Calculated properties

## zinc-blende GaP (space group F-43m), zinc–hydrogen complex (Zn_Ga–H_i), charge -1, spin 1/2, about Cs symmetry, nucleus: Ga with 4 P at 2.37 to 2.58 Å, with the most spin
HSE06 results
remark: this charge is never the stable one
atomic spin population (Voronoi partitioning): 0.267 electrons
net s-electron spin within the atom's projector augmented-wave sphere: 0.109 electrons
p-orbital spin population in the atom's PAW sphere: 0.146 electrons

## adsorbed H atom on δ-phase Ni2Si(100) (setting b < a < c) with Ni termination and a precoverage of 2.9 PF3 per nm², 1.05 nm² surface supercell
RPBE//rev-vdW-DF2 results
remark: the same calculation in rev-vdW-DF2 missed its lab check on clean surfaces
H2(g)-referenced formation energy: -0.20 eV
adsorption energy difference from the bare surface (positive if weaker): -0.02 eV

## the reaction MoI4* + Si* → MoI3* + SiI* on Mo(110) precovered with 10.7 Si per nm², 1.12 nm² cell
optB88-vdW//rev-vdW-DF2 results
remark: the same calculation in rev-vdW-DF2 missed its lab check on clean surfaces' barriers; an adsorbed state may be short-lived; a lower path, on which other bonds change too, may exist
activation energy relative to the separately adsorbed reactants: 0.64 eV

## Ni_5 cluster on β-Si3N4(10-10) with 4.5 NH2 and 4.5 NH groups per nm², unreacted on the surface
PBEsol results
remark: the same calculation in r2SCAN+rVV10 missed its lab check; an atom lies within the surface; rests on an intact structure that is metastable against reacting with the surface; the program warned about an electronic state; the flat form isn't level
energy of the non-flat (heaped or upright) geometry referenced to the flat-lying geometry: -1.19 eV

## NSc (space group Fm-3m), under [110] uniaxial tensile stress
r2SCAN results
remark: past the first instability in r2SCAN
smallest scandium–nitrogen separation at maximum stress between atoms that were neighbours at zero strain: 2.1 Å
length of the longest original Sc–N bond at the stress maximum: 2.63 Å

## HfAl2O5 in the amorphous state, reaction Hf-O + NH3 → Hf-NH2 + H-O of one molecule with one Hf-O bond, site: 2 Å Hf–O bond (typical), attacked Hf CN 7 (O), leaving O with 1 Al and 2 Hf neighbours at 103° and 121° to the bond, molecule present, not yet reacted
r2SCAN+rVV10 results
remark: a learned potential made the glass
partial charge of the attacked hafnium from Bader analysis: 2.60 e
partial charge (Bader) on the leaving O: -1.42 e
AIM charge on the nitrogen atom from the reactant molecule: -1.30 e
Bader charge on the transferred H atom: 0.45 e

## Ta(110) (clean surface), surface Ta atom (bonded to 10 Ta, and to 2 Si of the adsorbate; 0.1 Å below the adsorbate-free surface's top heavy atom) beside reacted Si2Cl6 (split into ClSi (on Ta), 5 × Cl (on Ta) and Si (on Ta)), at a coverage of 0.81/nm²
r2SCAN ΔSCF on r2SCAN+rVV10 geometries results
remark: its lab check passed, but had no case like this; other products may be lower
EB(Ta 4f7/2) (EF = 0, calibrated to one experimental line): 21.45 eV
ΔBE(Ta 4f7/2) vs. the substrate peak: -0.12 eV
Ta 4f7/2 CLS in the initial-state approximation, relative to the substrate peak: -0.21 eV
core-hole screening contribution to the Ta 4f7/2 BE shift relative to the substrate signal: 0.09 eV

## oxygen vacancy near the SiO2/Si(001) interface, 5.9 Å into the amorphous SiO2 from interface 1, total charge 0, reaction: Si-Si + a free H atom → Si• + H-Si, or a bridge of H
r2SCAN+rVV10 results
remark: one path at one site in one model; more than one step, with one saddle converged; not checked against measurements
reverse barrier: 1.01 eV

## diamond (C), substitutional niobium dopant (Nb_C), charge -1, spin 1, about Td symmetry, nucleus: Nb with 12 C at 1.90 to 2.59 Å, part of the defect and with the most spin
HSE06 results
remark: transition-metal guests' couplings missed their lab check; the orbital term is left out, and may be large
anisotropic hyperfine constant b of ⁹³Nb (A∥ = a + 2b): 0.00 MHz

## SiH2I2 adsorbate on the Si termination of CoSi2(111) with an existing CH2CHCH2 adlayer (6.3 CH2CHCH2 nm⁻²), 1.12 nm² surface supercell
rev-vdW-DF2 results
remark: the surface itself rearranges; the search may have missed a lower arrangement of the layer
sum of net atomic Bader charges over the adsorbate: 0.03 e
Δφ on adsorption: 0.12 eV
upper end of the adsorbate's harmonic vibrational spectrum: 2240 cm-1

## O diffusion along the coherent interface of W(001) with TiN(001), near-coincidence 1:1 cell, rotated through 0°, TiN layer under 5.9% and 5.9% in-plane strain
r2SCAN results
remark: this method missed its lab check; an idealized interface
interstitial O Em ∥ [010]: 0.41 eV
interstitial O Em ∥ [-100]: 0.41 eV

## atomic C on the Si-terminated C49-TiSi2(021) surface, axes a < c < b, 1.2 C atoms/nm², most stable site
RPBE on rescaled rev-vdW-DF2 geometries results
remark: the same calculation in rev-vdW-DF2 missed its lab check on pure metals; the real surface would probably be partly covered by its own adatoms
Ead for CH4(g) → C(ad) + 2 H2(g) (Ead < 0 exothermic): 1.65 eV

## a-InGaO (In:Ga = 3:1), O atom (bonded to 3 In at 2.04 to 2.21 Å), undefected host, quenched structure no. 5
HSE06 on r2SCAN geometries results
remark: such values missed their lab check; a learned potential made the glass; the sign means little, as η is near 1
¹⁷O C_Q: -4.54 MHz

## Ga-on-Si substitution near the Si3N4/polar Al0.25Ga0.75N interfaces, d = 5.6 Å into a-Si3N4 from the metal-polar (0001) Al0.25Ga0.75N interface (#1), 4 N nearest neighbours
HISS results
remark: one site in one model; the same calculation in HSE06 missed its lab check
thermodynamic charge transition level ε(0/-1) referenced to the Al0.25Ga0.75N valence band maximum: 2.14 eV

## the reaction SiH3Cl* → SiH2Cl* + H* on Ni/Si-terminated NiSi(111) precovered with 1.9 dmap per nm², 1.54 nm² cell, dmap: 1-dimethylamino-2-propoxide
RPBE//rev-vdW-DF2 results
remark: the layer has a lower arrangement that the search missed; the reactant is unbound in this method, so this means little
forward barrier Ea,fwd, referenced to the adsorbed reactant: 0.17 eV

## Si–O bond cleavage in Si(OH)3-OGe(OH)3 (a cluster model of SiGe oxide) by aqueous H2PO4⁻, explicit solvation by 3 further H2O, 1 mol dm⁻³ etchant, by an associative mechanism
r2SCAN-D4/SMD//B3LYP-D4 results
remark: this method missed its lab check; the change with temperature is unreliable
common logarithm of the transition-state theory (TST) rate per bond per second in 1 molar etchant at 80 °C: 4.2
common logarithm of the transition-state theory (TST) rate per bond per second in 1 molar etchant at 160 °C: 4.4

## wurtzite OZn, copper–gallium complex (Cu_Zn–Ga_Zn), charge +1, spin 1/2, about C1 symmetry, nucleus: O with 1 Ga at 1.84 Å, 2 Zn at 2.01 Å and 1 Cu at 2.20 Å, 2.2 Å from the atom with the most spin
HSE06 results
¹⁷O Fermi contact term: 1.99 MHz
anisotropic part b of the ¹⁷O hyperfine interaction (A∥ = a_iso + 2b): 0.56 MHz
oxygen-17 quadrupole coupling constant (QCC): -2.68 MHz
asymmetry of the EFG tensor: 0.57
atomic spin population (Voronoi partitioning): 0.000 electrons
p-orbital spin population in the atom's PAW sphere: 0.001 electrons

## Se vacancy with added 2 H near the interface of amorphous Al2O3 on monolayer WSe2, within 1L WSe2, 1.6 Å away from interface no. 1
HSE06+D3(BJ) results
remark: one site in one model
total spin magnetization in charge state +2: 0.00 μB

## N dangling bond (backed by two Si) near the interface of Si3N4 on GaN(1-100), at a depth of 1.5 Å in amorphous Si3N4 from interface 1
HISS results
remark: one site in one model; the same calculation in HSE06 missed its lab check
thermodynamic charge transition level ε(+1/0) referenced to the GaN valence band maximum: 1.86 eV
thermodynamic charge transition level ε(0/-1) referenced to the GaN valence band maximum: 2.69 eV

## α-cristobalite SiO2(101) with 4.9 F per nm², Sn atom (bonded to 4 N) of intact adsorbed Sn(NMe2)4, coverage 0.61 per nm²
r2SCAN ΔSCF on r2SCAN+rVV10 geometries results
remark: its lab check passed, but had no case like this; its calibration, in a metal, may not carry over
EB(Sn 3d5/2) (adsorbate-free surface E_vac = 0, calibrated to one experimental line): 492.69 eV

## α-Al2O3 (space group R-3c), copper substitutional on aluminum (Cu_Al), total magnetic moment 1 μB for q = +1 and 2 μB for q = 0
HISS results
remark: this method missed its lab check
(0/+) charge transition level above the VBM: 0.50 eV
(0/+) charge transition level below the CBM: 8.95 eV

## Ru(0001) (clean surface), C atom (bonded to O and Co, and to 3 Ru of the surface) of intact adsorbed Co(CO)3(NO), at a coverage of 0.99/nm²
RPBE ΔSCF on r2SCAN+rVV10 geometries results
remark: its lab check passed, but had no case like this; partly dissociated, with a bond stretched by over 18%
EB(C 1s) (EF = 0, calibrated to one experimental line): 285.43 eV

## monoclinic HfO2, tungsten–hydrogen complex (W_Hf–H_i), overall spin moment 2 μB when the defect charge is -1, 1 μB when it is -2, metastable arrangement when it is -1
r2SCAN results
remark: the host also self-traps holes; such energies were too low in their lab check
vertical emission energy for recombination of a valence band hole with the defect in charge state -2: 2.60 eV

## aqueous oxidation of the Si-Si bond of Si(OH)3-SiH2BH3⁻ (a cluster model of boron-doped silicon) by peracetic acid, 3 more waters included explicitly, 1 mol dm⁻³ etchant, oxidation proceeds stepwise
ωB97M-V/C-PCM//B3LYP-D4 results
remark: this method missed its lab check; the change with temperature is unreliable
common logarithm of the transition-state theory (TST) rate per bond per second in 1 molar etchant at 80 °C: -4.0